Simulation summary

ωB97M-V//ωB97X-D3(BJ) run on gas-phase dissociative electron attachment e⁻ + P(OEt)2 → P(OEt) + OEt⁻ (remark: not checked against measurements) finished: thermodynamic threshold (T = 0 K) = 2.05 eV
PBE0-D3(BJ)//ωB97X-D3(BJ) run on the gas-phase dissociative ionization e⁻ + AlMe(NHtBu) → AlMe + NHtBu⁺ (rearranged) + 2 e⁻ (remark: not checked against measurements) finished: thermodynamic threshold (T = 0 K) = 7.69 eV
CCSD(T)//ωB97X-D3(BJ) run on gas-phase dissociative electron attachment e⁻ + AlH2(NEt2) → AlH2 + NEt2⁻ (remark: not checked against measurements) finished: thermodynamic threshold (T = 0 K) = 3.35 eV
PBE0-D3(BJ)//ωB97X-D3(BJ) run on gas-phase dissociative ionization e⁻ + BMe2(OH) → BMe2 + OH⁺ + 2 e⁻ (remark: not checked against measurements) finished: thermodynamic threshold (T = 0 K) = 19.15 eV
ωB97M-V//ωB97X-D3(BJ) run on gas-phase ion-pair formation e⁻ + n-C4F9 → CF3CF2CF2CF⁺ (rearranged) + F⁻ + e⁻, parent molecule: nonafluorobutyl radical (remark: not checked against measurements) finished: thermodynamic threshold (T = 0 K) = 10.82 eV
ωB97M-V//ωB97X-D3(BJ) run on electron-induced dipolar dissociation of gaseous SiF(OH)₃ into SiF(OH)₂⁺ and OH⁻ (remark: not checked against measurements) finished: thermodynamic threshold (T = 0 K) = 11.53 eV
CCSD(T)//ωB97X-D3(BJ) run on gas-phase dissociative electron attachment e⁻ + AlMe2(NH2) → AlMe(NH2)⁻ + CH3 (remark: not checked against measurements) finished: thermodynamic threshold (T = 0 K) = 2.57 eV
B2GP-PLYP-D3(BJ)//ωB97X-D3(BJ) run on gas-phase dissociative ionization e⁻ + SiF3(NHtBu) → SiF2(NHtBu) + F⁺ + 2 e⁻ (remark: not checked against measurements) finished: thermodynamic threshold (T = 0 K) = 24.34 eV